Simulation summary

Compound	Space group	Method	E_form [eV per atom]
BaMg₁₁Au	No. 12	r2SCAN meta-GGA	-0.15
Ti₃NbC	No. 12	r2SCAN meta-GGA	-0.35
Aurivillius-phase CaBi₂Ta₂O₉	No. 36	r²SCAN+rVV10	-2.66
Cd₂ZnTe₂Se	No. 36	r2SCAN meta-GGA	-0.63
HfV₃O₉	No. 9	r²SCAN+U	-2.69
Ca3Ni4As4	Immm	r2SCAN meta-GGA	-0.77
L10 CoPt	No. 123	r2SCAN meta-GGA	-0.14
Mn₄Co₅Ga	No. 123	r2SCAN meta-GGA	-0.14
Ti₂Ga₃	No. 83	r2SCAN meta-GGA	-0.51
Sr2ZnSbP	Cmc21	r2SCAN meta-GGA	-1.07
HfZn₂Ga	No. 123	r²SCAN+rVV10	-0.40
KMgAs	P4/nmm	r²SCAN+rVV10	-0.85